Simulation summary

ZnSb(100)/Si(110) interface, lattice match 2 by r²SCAN+rVV10 with HSE06 band edges -> valence band offset E<sub>v</sub>(ZnSb) − E<sub>v</sub>(Si) 0.270 eV, conduction band offset E<sub>c</sub>(ZnSb) − E<sub>c</sub>(Si) -0.182 eV